First-principles data

## rhombohedral calcium nitride bromide (space group R-3m)
r2SCAN meta-GGA results
formation enthalpy: -1.64 eV/atom

## orthorhombic CaSrGe(0 0 1) surface (space group Pnma)
the study of adsorption in HSE06+D4 (starting from r2SCAN+rVV10's structures) results
S adsorption energy (HSE06+D4): -2.55 eV

## orthorhombic AlCa3Sb3 (space group Pnma)
HSE06 hybrid DFT results
calculated VBM–CBM gap: 0.81 eV
lab value: band gap = 0.65 eV

## tetragonal ordered Al2CTe0.0625Se0.4375S0.5 (space group I-4)
r2SCANh results
net magnetization: 0.00 μB/atom

## tetragonal GaAg2BS4 (space group I-4)
r2SCAN meta-GGA results
formation enthalpy: -0.48 eV/atom

## orthorhombic Zr2HfN (space group Cmc21)
r2SCAN meta-GGA results
ρph(300 K) along the best-conducting direction (r2SCAN): 38.78 μΩ·cm
maximum-to-minimum directional resistivity ratio from the r²SCAN functional: 3.53
phonon-limited resistivity at 77 K from the Ziman formula (r2SCAN): 8.19 μΩ·cm
r2SCAN phonon-limited TCR at 300 K: 0.386 % per K
electron transport lifetime τtr at 300 K (Drude model, r2SCAN): 12.2 fs
Drude plasma frequency calculated with r2SCAN: 2.54 eV

## rhombohedral Cu15Ni2Y2 (space group R-3m)
r2SCAN meta-GGA results
mass density: 8.25 g/cm³
ΔE vs. competing phases: 26 meV/atom
cohesive energy (E_coh): 4.11 eV/atom
electronic density of states at the Fermi level N(EF): 0.38 per eV per atom

## tetragonal ordered CdTe0.5S0.5 (space group P-4m2)
r2SCAN+rVV10 results
mass density: 5.40 g/cm³
ΔE vs. competing phases: 39 meV/atom
cohesive energy (E_coh): 2.67 eV/atom

## olivine-type Ca2SiSe4
r2SCAN meta-GGA results
mass density: 3.55 g/cm³
ΔE vs. competing phases: -1 meV/atom
cohesive energy (E_coh): 4.26 eV/atom

## orthorhombic CdSiAsP(1 1 0) surface (space group I212121)
r2SCAN meta-GGA results
γ_surf: 0.71 J m-2

## cubic Ir6La4O19 (space group I23)
GGA-PBEsol results
remark: the magnetic order is undecided
net magnetization: 0.02 μB/atom

## orthorhombic In5Pu (space group Cmmm)
r2SCAN meta-GGA results
V/N: 25.5 A^3/atom